Compound & Space group & System & Functional & Rh–Rh distance for the most elongated Rh–Rh neighbor pair under 0% shear strain [angstrom] & Rh–Rh distance for the most elongated Rh–Rh neighbor pair under 1.4% shear strain [angstrom] & Rh–Rh distance for the most elongated Rh–Rh neighbor pair under 3.5% shear strain [angstrom] & Rh–Rh distance for the most elongated Rh–Rh neighbor pair under 7% shear strain [angstrom] & Rh–Rh distance for the most elongated Rh–Rh neighbor pair under 10.5% shear strain [angstrom] & Rh–Rh distance for the most elongated Rh–Rh neighbor pair under 14% shear strain [angstrom] \\
\hline
AlRh & Pm-3m & in shear on (110) along [1-11], other stresses relaxed & DFT-r2SCAN & 2.976 & 2.995 & 3.027 & 3.096 & 3.166 & 3.232 \\